Compound	Symmetry	Case	Functional	Result
intermetallic NbW	No. 65	-	PBE	volume 16.9 Å³ per atom
ordered Mg0.2Cd0.2Zn0.6Se	No. 160	(11-20) slab, 6.1 Å film	PBE+D3	calculated lowest direct bandgap 2.224 eV
In3Al2GaP3As3	No. 8	(010) slab, 6.1 Å film	PBEsol	γ_surf 0.79 J m-2
intermetallic Fe3Sn	No. 194	(0001) slab, 8.5 Å film	PBEsol	total magnetic moment per atom 1.74 μ_B/atom